PBEsol+D3(BJ) run on trigonal ZnCdMg2S4 (space group P3m1, trigonal), P3m1-ordered, unlike-pair fraction 40% (remark: doubtful: it includes the strain energy of another functional's geometry) finished: relative energy vs. the P3m1 ordering with 20% heteroatomic pairs = 0.929 meV atom⁻¹
HSE06 run on trigonal ZrHf2SiC4 (space group P3m1, trigonal), P3m1-ordered, unlike-pair fraction 10% finished: relative energy vs. the P3m1 ordering with 20% heteroatomic pairs = 0.205 meV atom⁻¹